Compound & Space group & Method & Volume [Å³/atom] \\
\hline
Mo$_3$Sr$_2$O$_8$ & C2/m, no. 12 & DFT-PBEsol & 13.1 \\